{"compound": "sulvanite-type Cu3TaS4", "system": "(100)-oriented surface, slab: large", "method": "the study of adsorption in HSE06+D4 (starting from r2SCAN's structures)", "E_ads of CO (HSE06+D4) [eV]": -1.41}
{"compound": "corundum-type V2O3", "space_group": "R-3c", "method": "r2SCAN+rVV10", "modulus of rigidity [GPa]": 92, "E [GPa]": 242, "experiment": "shear modulus = 81.2 GPa (α-Al2O3 type (trigonal), single crystal, 298 K, Hill average, ultrasonic pulse)"}
{"compound": "Zr2TaGa", "space_group": "Fm-3m", "method": "r2SCAN", "maximum local moment m_max [μB]": 0.44, "spontaneous magnetization [T]": 0.11, "Fermi-level spin polarization magnitude [%]": 27, "ferromagnetic stabilization energy relative to the lowest competing magnetic order [meV per magnetic atom]": 10}
{"compound": "ErCoSi", "space_group": "P4/nmm", "method": "r2SCAN", "remark": "4f moments left out", "maximum local moment m_max [μB]": 0.86, "spontaneous magnetization [T]": 0.00, "Fermi-level spin polarization magnitude [%]": 0.00, "ferromagnetic stabilization energy relative to the lowest competing magnetic order [meV per magnetic atom]": -13.7}
{"compound": "PbHf2SiO8", "space_group": "I-42m", "method": "r2SCAN", "atomic volume [Å^3/atom]": 11.0}
{"compound": "MnB13C", "space_group": "Ima2", "method": "r2SCAN", "computed min. direct gap [eV]": 0.24}
{"compound": "MnTaN2", "space_group": "Cmcm", "system": "(110)-oriented surface", "method": "r2SCAN+rVV10", "remark": "perhaps lowered by a distortion", "specific surface energy [J m-2]": 2.58}
{"compound": "HfTiSiS2", "space_group": "P4/nmm", "method": "r2SCAN", "remark": "the magnetic order is undecided", "magnetic moment [μB per atom]": 0.00}